Calculated properties

MnCo5Al4 (space group P4/mmm), (110) surface plane; r2SCAN; r2SCAN-calculated oxygen adsorption energy ΔE_O -0.87 eV; r2SCAN-calculated nitrogen adsorption energy ΔE_N -1.36 eV; r²SCAN adsorption energy difference ΔE_N* − ΔE_O* -0.487 eV
tetragonal Fe2B (space group I4/mcm), (211) surface; r2SCAN; r2SCAN-calculated oxygen adsorption energy ΔE_O -0.74 eV; r2SCAN-calculated nitrogen adsorption energy ΔE_N -0.66 eV; r²SCAN adsorption energy difference ΔE_N* − ΔE_O* 0.084 eV
AgBi3 (space group Imm2), (010) surface; r2SCAN; r2SCAN-calculated oxygen adsorption energy ΔE_O 1.088 eV; OOH adsorption energy (r2SCAN) 3.77 eV; atomic oxygen adsorption energy minus OOH adsorption energy from the r²SCAN meta-GGA -2.68 eV
Tm3PtAg2 (space group P-3m1); r2SCAN; r2SCAN-calculated oxygen adsorption energy ΔE_O -2.735 eV
Pd3Se4 (space group Fd-3m), (111) surface plane, slab: large; r2SCAN; r2SCAN-calculated oxygen adsorption energy ΔE_O 1.91 eV
Zr5C3N2 (space group R-3m), (10-110) surface plane; r2SCAN; r2SCAN-calculated oxygen adsorption energy ΔE_O -0.31 eV
CrB-type tantalum monoboride; r2SCAN; r2SCAN-calculated oxygen adsorption energy ΔE_O -2.446 eV
Fe3Co5 (space group Cmmm), (221) surface; r2SCAN; r2SCAN-calculated oxygen adsorption energy ΔE_O -0.814 eV
MgTa2N3 (space group P63/mcm), (11-20) surface plane; r2SCAN; r2SCAN-calculated oxygen adsorption energy ΔE_O -3.044 eV
CoAs (space group Pnma), (011) surface; r2SCAN; r2SCAN-calculated oxygen adsorption energy ΔE_O 1.10 eV; r2SCAN-calculated carbon adsorption energy ΔE_C 3.25 eV; r²SCAN adsorption energy difference ΔE_C* − ΔE_O* 2.15 eV
Mn2Fe3Ge (space group I41/amd), (001) surface plane; r2SCAN; r2SCAN-calculated oxygen adsorption energy ΔE_O -1.377 eV
C15 YIr2, slab: large; r2SCAN (remark: −1.47 eV and −1.44 eV on other faces); r2SCAN-calculated oxygen adsorption energy ΔE_O -2.19 eV
ScTaOs2 (space group Fm-3m), (110) surface plane; r2SCAN; r2SCAN-calculated oxygen adsorption energy ΔE_O -2.101 eV
MnFe3Al4 (space group P4/mmm), (104) surface plane; r2SCAN; r2SCAN-calculated oxygen adsorption energy ΔE_O -1.29 eV; r2SCAN-calculated carbon adsorption energy ΔE_C 2.62 eV; r²SCAN adsorption energy difference ΔE_C* − ΔE_O* 3.903 eV
Y3Au7Si4 (space group C2/m), (112) surface plane, slab: large; r2SCAN; r2SCAN-calculated oxygen adsorption energy ΔE_O -1.29 eV
Co3RuGa4 (space group Pmmm), (001) surface plane; r2SCAN; r2SCAN-calculated oxygen adsorption energy ΔE_O -0.026 eV
TiNbFe4 (space group P-3m1), (10-10) surface plane; r2SCAN; r2SCAN-calculated oxygen adsorption energy ΔE_O -2.93 eV; r2SCAN-calculated carbon adsorption energy ΔE_C 1.26 eV; r²SCAN adsorption energy difference ΔE_C* − ΔE_O* 4.191 eV
Nb3Cu2 (space group I4/mmm), (001) surface, slab: large; r2SCAN; r2SCAN-calculated oxygen adsorption energy ΔE_O -1.697 eV
NbMo2 (space group Fmmm); r2SCAN; r2SCAN-calculated oxygen adsorption energy ΔE_O -2.33 eV
CaLaNi2 (space group Amm2), (001) surface plane; r2SCAN; r2SCAN-calculated oxygen adsorption energy ΔE_O -1.97 eV; r2SCAN-calculated nitrogen adsorption energy ΔE_N -1.39 eV; r²SCAN adsorption energy difference ΔE_N* − ΔE_O* 0.585 eV
Hf4TaN4 (space group I4/m), (001) surface; r2SCAN; r2SCAN-calculated oxygen adsorption energy ΔE_O -2.394 eV
Sc2SbS (space group R-3m), (10-14) surface plane; r2SCAN; r2SCAN-calculated oxygen adsorption energy ΔE_O -1.211 eV
TlLaTe2 (space group R-3m), (0001) surface plane; r2SCAN; r2SCAN-calculated oxygen adsorption energy ΔE_O 0.722 eV; OOH adsorption energy (r2SCAN) 4.30 eV; atomic oxygen adsorption energy minus OOH adsorption energy from the r²SCAN meta-GGA -3.57 eV
Sr2Pt10H (space group Cmm2), (110) surface, slab: large; r2SCAN; r2SCAN-calculated oxygen adsorption energy ΔE_O -0.37 eV